Relaxed structures from a DFT study of a free-standing (101) film of 6 cation layers cut from tetragonal (P42/nmc) ZrO2; indexed on a 3.6 × 3.6 × 5.2 Å cell, bare, doped with 2 Sm for Zr and 1 O vacancy per 45 Å² cell

They can include metastable forms, forms that only their symmetry keeps from distorting, and reference structures, such as a clean host or a free molecule. Many lattices were held, and may come from another functional. Learned potentials proposed many of the starting structures, and made any amorphous part.

A film (47 O, 2 Sm and 22 Zr atoms), relaxed in r2SCAN+rVV10:
71
Lattice="7.1895 0 0 3.5947 6.3247 0 0 0 30.6" pbc="T T F"
O 3.573 0.248 6.984
O 7.151 0.25 6.986
O 5.359 3.747 7.187
O 8.955 3.742 7.188
Zr 3.563 4.694 7.803
Zr 7.156 4.694 7.804
Zr 1.763 1.441 7.924
Zr 5.359 1.427 7.922
O 3.562 2.319 8.489
O 7.157 2.322 8.489
O 5.361 5.885 8.735
O 8.954 5.878 8.744
O 3.566 4.474 9.889
O 7.154 4.475 9.893
O 1.764 1.691 10.145
O 5.36 1.69 10.145
Zr 3.563 2.588 10.738
Zr 7.155 2.587 10.744
Zr 5.362 5.712 10.792
Zr 8.955 5.711 10.802
O 3.563 0.265 11.376
O 7.159 0.26 11.373
O 5.358 3.817 11.641
O 8.954 3.817 11.645
O 3.565 2.392 12.833
O 7.142 2.384 12.833
O 5.366 5.955 13.126
O 8.955 5.967 13.14
Zr 3.558 0.516 13.713
Zr 7.167 0.509 13.715
Zr 5.364 3.66 13.718
Zr 8.973 3.658 13.734
O 3.576 4.521 14.316
O 7.165 4.503 14.321
O 1.764 1.782 14.595
O 5.34 1.783 14.619
O 3.473 0.317 15.786
O 7.194 0.346 15.78
O 5.37 3.929 16.12
O 8.982 3.899 16.072
Zr 7.2 4.771 16.646
Zr 1.784 1.585 16.677
Zr 5.395 1.665 16.682
Zr 3.578 4.796 16.71
O 3.574 2.428 17.31
O 7.196 2.492 17.294
O 8.958 6.064 17.44
O 5.254 6.1 17.674
O 7.201 4.683 18.716
O 3.398 4.564 18.764
O 5.424 1.811 19.012
O 1.768 1.899 19.249
Zr 8.971 5.904 19.491
Zr 3.658 2.692 19.709
Zr 7.163 2.836 19.662
Zr 5.397 5.944 19.797
O 3.677 0.446 20.342
O 5.367 3.947 20.372
O 7.038 0.331 20.467
O 8.778 4.301 20.726
O 7.23 2.589 21.696
O 3.471 2.673 21.756
O 5.367 5.994 21.926
Zr 7.276 0.702 22.652
Zr 8.912 3.686 22.678
Sm 5.367 3.78 22.663
Sm 3.534 0.639 22.895
O 3.215 5.018 23.221
O 5.564 1.485 23.411
O 7.38 4.735 23.442
O 1.621 1.765 23.616

A film (47 O, 2 Sm and 22 Zr atoms), relaxed in r2SCAN+rVV10:
71
Lattice="7.1895 0 0 3.5947 6.3247 0 0 0 30.7" pbc="T T F"
O 7.394 0.965 6.994
O 5.597 4.126 6.996
O 3.635 0.599 7.269
O 9.026 3.762 7.268
Zr 1.87 1.721 7.876
Zr 7.263 4.882 7.877
Zr 5.598 1.57 7.973
Zr 3.8 4.732 7.971
O 3.959 2.823 8.562
O 9.352 5.985 8.565
O 7.093 2.762 8.794
O 5.295 5.927 8.791
O 2.021 1.855 9.945
O 7.412 5.011 9.946
O 5.347 1.535 10.225
O 3.55 4.694 10.225
Zr 3.698 2.681 10.825
Zr 7.291 2.677 10.848
Zr 5.492 5.837 10.842
Zr 9.091 5.846 10.828
O 7.455 0.682 11.43
O 5.653 3.844 11.441
O 3.471 0.544 11.708
O 8.864 3.713 11.718
O 3.795 2.799 12.906
O 9.181 6.008 12.904
O 7.055 2.547 13.213
O 5.272 5.72 13.198
Zr 3.631 0.513 13.779
Zr 7.231 0.544 13.802
Zr 5.421 3.722 13.795
Zr 9.024 3.657 13.795
O 2 1.676 14.396
O 7.412 4.853 14.382
O 5.194 1.533 14.703
O 3.405 4.67 14.655
O 7.338 0.574 15.864
O 5.505 3.926 15.853
O 8.817 3.543 16.146
O 3.377 0.358 16.203
Zr 3.589 4.675 16.733
Zr 7.191 4.67 16.75
Zr 5.321 1.441 16.754
Zr 1.76 1.537 16.787
O 3.77 2.695 17.353
O 9.111 5.795 17.38
O 6.929 2.496 17.5
O 5.043 5.73 17.778
O 1.83 1.832 18.825
O 7.235 4.68 18.828
O 5.189 1.361 19.072
O 3.273 4.501 19.347
Zr 7.079 2.488 19.564
Zr 8.813 5.69 19.748
Zr 3.555 2.47 19.814
Zr 5.256 5.562 19.87
O 3.334 0.35 20.442
O 5.468 3.542 20.415
O 7.236 0.625 20.508
O 8.293 3.409 20.872
O 9.002 5.651 21.78
O 3.466 2.616 21.856
O 5.182 5.595 21.995
Zr 7.062 0.246 22.726
Sm 3.48 0.401 22.739
Zr 8.91 3.636 22.788
Sm 5.242 3.584 22.988
O 1.353 1.649 23.321
O 5.542 1.382 23.451
O 7.265 4.485 23.564
O 3.323 4.709 23.706

A film (47 O, 2 Sm and 22 Zr atoms), relaxed in r2SCAN+rVV10:
71
Lattice="7.1895 0 0 3.5947 6.3247 0 0 0 30.6" pbc="T T F"
O 3.593 0.287 7.004
O 7.203 0.286 6.99
O 5.356 3.783 7.2
O 8.939 3.78 7.201
Zr 3.561 4.734 7.821
Zr 7.156 4.728 7.815
Zr 1.717 1.469 7.937
Zr 5.308 1.474 7.937
O 3.541 2.371 8.489
O 7.129 2.35 8.519
O 8.978 5.921 8.749
O 5.362 5.914 8.755
O 3.558 4.511 9.917
O 7.172 4.516 9.897
O 1.757 1.728 10.152
O 5.325 1.718 10.161
Zr 3.542 2.626 10.752
Zr 7.133 2.62 10.754
Zr 5.345 5.742 10.81
Zr 8.939 5.746 10.813
O 3.54 0.281 11.424
O 7.149 0.323 11.358
O 5.379 3.851 11.647
O 8.931 3.84 11.657
O 3.583 2.434 12.827
O 7.125 2.427 12.875
O 8.967 5.99 13.127
O 5.317 5.96 13.15
Zr 3.541 0.538 13.724
Zr 7.145 0.546 13.714
Zr 5.347 3.686 13.748
Zr 8.937 3.683 13.735
O 7.161 4.59 14.284
O 3.53 4.502 14.408
O 1.816 1.803 14.579
O 5.289 1.778 14.621
O 7.196 0.392 15.737
O 3.485 0.339 15.852
O 5.413 3.941 16.049
O 8.866 3.871 16.11
Zr 1.754 1.631 16.673
Zr 5.342 1.62 16.668
Zr 3.545 4.774 16.67
Zr 7.149 4.797 16.687
O 3.573 2.572 17.141
O 7.117 2.431 17.39
O 5.166 6.034 17.546
O 9.055 6.038 17.458
O 7.048 4.784 18.788
O 3.632 4.553 18.903
O 1.968 1.69 19.031
O 5.133 1.782 19.226
Zr 5.347 5.841 19.576
Sm 8.919 5.883 19.726
Sm 7.152 2.675 19.777
Zr 3.504 2.733 19.883
O 7.399 0.384 20.743
O 8.964 3.814 20.67
O 3.26 0.282 20.838
O 5.35 4.057 20.868
O 3.472 2.6 22.055
O 7.287 2.613 22.236
O 8.971 5.859 22.193
Zr 8.964 3.893 22.628
Zr 3.605 0.567 22.815
Zr 7.105 0.603 22.799
Zr 5.376 3.622 22.837
O 3.744 4.803 23.411
O 6.983 4.838 23.423
O 1.767 0.927 23.547
O 5.338 1.637 23.61

A film (47 O, 2 Sm and 22 Zr atoms), relaxed in r2SCAN+rVV10:
71
Lattice="7.1895 0 0 3.5947 6.3247 0 0 0 30.6" pbc="T T F"
O 3.552 0.234 7.011
O 7.158 0.237 7.014
O 5.393 3.722 7.219
O 8.988 3.738 7.21
Zr 3.587 4.678 7.832
Zr 7.186 4.679 7.832
Zr 1.829 1.407 7.947
Zr 5.425 1.43 7.954
O 3.6 2.307 8.518
O 7.208 2.31 8.518
O 5.376 5.864 8.768
O 8.969 5.866 8.765
O 3.594 4.461 9.92
O 7.171 4.462 9.922
O 1.806 1.662 10.178
O 5.402 1.682 10.163
Zr 3.6 2.571 10.767
Zr 7.203 2.572 10.767
Zr 5.395 5.692 10.833
Zr 8.99 5.689 10.82
O 3.609 0.252 11.406
O 7.181 0.251 11.406
O 5.388 3.787 11.676
O 8.983 3.8 11.656
O 3.566 2.379 12.868
O 7.218 2.379 12.868
O 5.394 5.949 13.133
O 8.989 5.91 13.168
Zr 3.6 0.491 13.734
Zr 7.187 0.49 13.734
Zr 5.393 3.621 13.756
Zr 8.988 3.632 13.761
O 3.62 4.507 14.355
O 7.166 4.507 14.355
O 1.798 1.719 14.626
O 5.392 1.744 14.598
O 3.631 0.33 15.821
O 7.155 0.33 15.821
O 8.988 3.869 16.013
O 5.393 3.812 16.127
Zr 1.798 1.564 16.671
Zr 5.393 1.568 16.717
Zr 3.589 4.735 16.675
Zr 7.197 4.735 16.675
O 3.538 2.491 17.311
O 7.248 2.491 17.31
O 8.987 5.886 17.481
O 5.393 5.966 17.488
O 3.628 4.782 18.842
O 7.158 4.781 18.842
O 5.393 1.552 18.93
O 1.798 1.455 19.251
Zr 5.393 5.783 19.601
Zr 8.988 5.841 19.556
Sm 3.612 2.636 19.821
Sm 7.174 2.636 19.821
O 5.393 3.927 20.612
O 3.85 0.295 20.748
O 6.936 0.294 20.748
O 8.988 4.015 20.841
O 5.393 5.926 22.061
O 3.77 2.603 22.202
O 7.017 2.603 22.201
Zr 5.393 3.972 22.595
Zr 3.549 0.594 22.773
Zr 7.237 0.594 22.773
Zr 8.987 3.626 22.83
O 3.457 4.823 23.383
O 7.329 4.823 23.384
O 5.393 0.782 23.519
O 1.798 1.65 23.589

A film (47 O, 2 Sm and 22 Zr atoms), relaxed in r2SCAN+rVV10:
71
Lattice="7.1895 0 0 3.5947 6.3247 0 0 0 30.6" pbc="T T F"
O 3.582 0.263 7.041
O 7.19 0.263 7.023
O 5.372 3.756 7.231
O 8.954 3.76 7.229
Zr 7.168 4.7 7.845
Zr 3.572 4.708 7.85
Zr 1.756 1.436 7.969
Zr 5.346 1.447 7.972
O 3.562 2.349 8.519
O 7.157 2.327 8.55
O 5.362 5.886 8.786
O 8.982 5.891 8.782
O 7.172 4.493 9.928
O 3.572 4.487 9.95
O 1.781 1.694 10.185
O 5.347 1.696 10.184
Zr 3.562 2.601 10.777
Zr 7.159 2.596 10.782
Zr 5.366 5.71 10.847
Zr 8.96 5.709 10.844
O 7.162 0.299 11.391
O 3.568 0.258 11.457
O 5.394 3.814 11.681
O 8.939 3.813 11.681
O 3.572 2.42 12.857
O 7.165 2.403 12.906
O 5.337 5.938 13.162
O 8.989 5.938 13.162
Zr 3.569 0.516 13.736
Zr 7.163 0.52 13.731
Zr 5.366 3.643 13.782
Zr 8.959 3.645 13.783
O 7.163 4.56 14.327
O 3.569 4.483 14.45
O 1.837 1.746 14.611
O 5.304 1.745 14.613
O 7.168 0.374 15.77
O 3.57 0.329 15.872
O 5.422 3.84 16.092
O 8.908 3.841 16.092
Zr 1.784 1.542 16.702
Zr 5.356 1.546 16.704
Zr 3.571 4.759 16.683
Zr 7.165 4.758 16.679
O 3.57 2.521 17.277
O 7.165 2.405 17.388
O 5.25 5.96 17.498
O 9.084 5.964 17.497
O 7.169 4.614 18.777
O 1.834 1.78 18.985
O 5.308 1.787 18.99
O 3.573 4.52 19.036
Zr 7.168 2.665 19.537
Zr 3.565 2.603 19.692
Sm 5.374 5.783 19.798
Sm 8.963 5.787 19.797
O 3.572 0.643 20.595
O 7.17 0.792 20.803
O 5.723 3.604 20.807
O 8.634 3.598 20.798
O 3.581 2.756 21.924
O 5.505 5.845 22.267
O 8.836 5.845 22.261
Zr 3.576 0.809 22.577
Zr 7.17 0.457 22.818
Zr 5.35 3.782 22.795
Zr 8.997 3.782 22.791
O 1.628 1.745 23.379
O 5.526 1.742 23.383
O 7.174 4.079 23.549
O 3.575 4.782 23.577

A film (47 O, 2 Sm and 22 Zr atoms), relaxed in r2SCAN+rVV10:
71
Lattice="7.1895 0 0 3.5947 6.3247 0 0 0 30.8" pbc="T T F"
O 3.249 0.272 6.993
O 9.04 3.983 7.235
O 7.193 0.428 7.296
O 5.359 3.765 7.338
Zr 3.582 4.741 7.916
Zr 7.228 4.84 7.981
Zr 1.859 1.367 8.068
Zr 5.586 1.701 8.135
O 7.309 2.633 8.624
O 3.62 2.359 8.681
O 8.757 6.077 8.849
O 5.475 5.867 8.962
O 3.45 4.631 9.925
O 7.242 4.611 10.222
O 1.746 1.689 10.294
O 5.559 1.785 10.26
Zr 3.615 2.675 10.816
Zr 7.277 2.722 10.948
Zr 9.004 5.776 10.918
Zr 5.48 5.822 11.03
O 3.656 0.533 11.475
O 7.213 0.318 11.644
O 9.16 3.8 11.72
O 5.221 3.856 11.675
O 3.617 2.525 13.059
O 7.206 2.859 13.12
O 5.711 5.73 13.321
O 8.714 5.685 13.353
Zr 5.298 3.658 13.842
Zr 3.642 0.643 13.95
Zr 9.129 3.62 13.863
Sm 7.205 0.548 13.952
O 3.595 4.607 14.512
O 1.932 1.705 14.796
O 5.337 1.773 14.78
O 3.782 0.149 15.921
O 5.727 4.086 15.877
O 8.739 3.855 16.051
O 7.206 0.568 16.21
Zr 5.396 1.465 16.941
Sm 3.646 4.733 16.894
Zr 1.651 1.672 16.972
Zr 7.202 4.788 17.084
O 3.618 2.429 17.389
O 7.082 2.589 17.664
O 5.499 6.044 17.859
O 8.945 5.97 17.875
O 1.795 1.926 19.214
O 3.576 4.591 19.211
O 7.208 4.633 19.162
O 5.355 1.761 19.322
Zr 3.594 2.671 19.915
Zr 7.158 2.688 19.974
Zr 5.41 5.772 19.971
Zr 8.983 5.814 20.013
O 3.555 0.433 20.599
O 7.245 0.451 20.554
O 5.442 3.884 20.812
O 8.87 3.907 20.895
O 3.584 2.58 21.955
O 7.085 2.475 22.071
O 5.398 5.985 22.226
O 9.011 6.125 22.195
Zr 7.28 0.554 22.78
Zr 3.625 0.711 22.82
Zr 5.374 3.688 22.921
Zr 8.946 3.717 22.94
O 3.553 4.683 23.549
O 7.196 4.648 23.561
O 1.799 1.772 23.688
O 5.155 1.849 23.807

A film (47 O, 2 Sm and 22 Zr atoms), relaxed in r2SCAN+rVV10:
71
Lattice="7.1895 0 0 3.5947 6.3247 0 0 0 31" pbc="T T F"
O 9.056 4.202 7.001
O 3.723 0.601 7.292
O 5.406 3.592 7.328
O 7.157 0.56 7.353
Zr 5.419 1.639 7.924
Zr 3.54 4.743 8.049
Zr 1.845 1.356 8.146
Zr 7.373 4.727 8.054
O 5.499 5.753 8.696
O 3.325 2.722 8.761
O 7.563 2.758 8.755
O 8.988 5.719 8.985
O 5.471 1.824 9.924
O 3.77 4.743 10.219
O 1.783 1.366 10.309
O 7.105 4.666 10.307
Zr 3.657 2.578 10.851
Zr 7.209 2.594 10.903
Zr 9.017 5.645 11.045
Zr 5.46 5.688 10.965
O 3.838 0.573 11.58
O 9.078 3.622 11.551
O 6.995 0.548 11.684
O 5.362 3.504 11.74
O 3.523 2.506 13.105
O 5.649 5.672 13.126
O 7.266 2.848 13.283
O 8.715 5.507 13.328
Zr 3.639 0.549 13.873
Zr 9.099 3.516 13.941
Zr 5.296 3.562 13.852
Sm 7.22 0.486 13.964
O 3.609 4.561 14.53
O 5.312 1.671 14.72
O 1.975 1.499 14.842
O 5.758 4.08 15.847
O 7.568 6.216 15.828
O 8.719 3.696 16.087
O 7.185 0.492 16.246
Zr 5.31 1.282 16.886
Sm 3.659 4.622 16.866
Zr 1.605 1.647 16.987
O 3.594 2.281 17.091
Zr 7.185 4.692 17.135
O 6.935 2.529 17.682
O 8.95 5.8 17.947
O 5.611 6.055 17.9
O 1.795 2.209 19.141
O 3.991 4.236 19.062
O 5.143 1.666 19.341
O 7.206 4.543 19.329
Zr 6.998 2.489 19.864
Zr 5.288 5.55 19.96
Zr 8.807 5.902 20.05
O 7.171 0.342 20.057
Zr 3.483 2.65 20.164
O 3.332 0.438 20.678
O 5.483 3.674 21.028
O 9.371 4.181 21.085
O 7.663 2.284 21.843
O 5.352 0.237 22.198
O 5.117 5.911 22.221
O 3.622 2.485 22.307
Zr 3.293 0.454 22.791
Zr 8.993 3.577 23.007
Zr 5.205 3.819 23.047
Zr 7.084 0.781 23.106
O 7.21 4.749 23.404
O 3.42 4.702 23.768
O 1.84 1.613 23.904
O 5.947 2.198 23.999
